First-principles data

[HSE06 hybrid DFT] Ba2BiCoO6 (I4/mmm, tetragonal), XPS Ba 3d5/2 signal: core-level-to-VBM binding energy difference = 773.44 eV
[r²SCAN+U] Ni4Nb2O9 (Pbcn, orthorhombic), XPS Ni 2p3/2 signal: core-level-to-VBM binding energy difference = 856.24 eV